r2SCAN+D3(BJ) predicts that Te substituting for Se (site 1 of 3) in Mo$_2$Nb$_2$S$_5$Se$_3$ (P1) (1/6 substitution) has a substitution energy of 0.73 eV.
hybrid DFT (HSE06) predicts that Al substituting for Ni (8-fold site) in Ni5Si3 (P63/mcm) (1 in 20) has a substitution energy of 1.32 eV.
optPBE-vdW predicts that La substituting for Sr (16-fold site) in Sr3Ag11 (C2/m) (1 in 6) (remark: doubtful: it includes the strain energy of another functional's geometry) has a substitution energy of -0.02 eV.
hybrid DFT (HSE06) gives Hg substituting for In in Ca2PdIn (P4/mmm) (1 in 8) a substitution energy of -0.20 eV.
DFT-PBEsol predicts that S substituting for O in InY$_3$O (P6$_3$/mmc) (1/6 substitution) has a substitution energy of 2.97 eV.
DFT-PBEsol gives Mg substituting for Cd in cadmium diarsenide (CdAs$_2$) (I4$_1$22) (1/8 substitution) a substitution energy of -0.77 eV.
MS0 predicts that Pb substituting for In in InNb (I4/mmm) (1/12 substitution) (remark: doubtful: it includes the strain energy of another functional's geometry) has a substitution energy of 0.34 eV.
DFT-PBEsol predicts that Cu substituting for vanadium in trirutile VTa$_2$O$_6$ (1/4 substitution) (remark: not the ground state) has a substitution energy of 2.00 eV.